Calculated properties

Formula	Symmetry	System	Theory	Remark	Result
GeHf2O6	C222	-	PBEsol	doubtful	directionally averaged hole effective mass (harmonic mean) 2.801 m₀
HfZrSiGeO₈	I4̄, #82	-	PBE	doubtful	directionally averaged hole effective mass (harmonic mean) 1.516 m₀
InGa3Se4	P21/m	-	PBEsol+D3(BJ)	-	directionally averaged hole effective mass (harmonic mean) 0.203 m₀
titanium orthosilicate	I4̄m2, #119	-	PBEsol	doubtful	directionally averaged hole effective mass (harmonic mean) 4.211 m₀
Na₂TaNbO₆	P4mm, #99	-	vdW-DF2	doubtful	directionally averaged hole effective mass (harmonic mean) 1.673 m₀
SnSSe	P2₁/m, #11	-	LDA	-	directionally averaged hole effective mass (harmonic mean) 0.479 m₀
Cd₃Zn₅S₈	Pm, #6	-	LDA	-	directionally averaged hole effective mass (harmonic mean) 0.400 m₀
Y₄HfTi₂SnO₁₄	C2/m, #12	-	LDA	-	directionally averaged hole effective mass (harmonic mean) 1.107 m₀
Ga₄AlAs₅	I4̄, #82	-	PBEsol	-	directionally averaged hole effective mass (harmonic mean) 0.102 m₀; G_Hill 41.19 GPa; Young's modulus E in the Hill approximation 103.6 GPa; Poisson's ratio νH in the Hill approximation 0.258; HV (empirical estimate) 6.219 GPa
As2Se3	-	sheet	revTPSS	-	directionally averaged hole effective mass (harmonic mean) 0.380 m₀
NaAgP₄Bi₂Se₁₂	P1, #1	-	r²SCAN+rVV10	doubtful	directionally averaged hole effective mass (harmonic mean) 3.275 m₀
2H-tungsten(IV) telluride	P6₃/mmc, #194	freestanding sheet, number of layers: 4	LDA	doubtful	directionally averaged hole effective mass (harmonic mean) 0.414 m₀
Mg₈S₆TeSe	Pm, #6	-	PBE+D3	doubtful	directionally averaged hole effective mass (harmonic mean) 0.695 m₀
lanthanum lutetium oxide	P2₁/m, #11	-	r2SCAN	doubtful	directionally averaged hole effective mass (harmonic mean) 5.160 m₀
SnGeSe2	Pmc21	sheet, 1 layer	rev-vdW-DF2	-	directionally averaged hole effective mass (harmonic mean) 0.212 m₀
Sc4AlInN6	Cm	-	PBE	-	directionally averaged hole effective mass (harmonic mean) 0.461 m₀; ΔE_mix vs. C2/m Sc₅InN₆ and C2/m Al₅InN₆ 40.53 meV/atom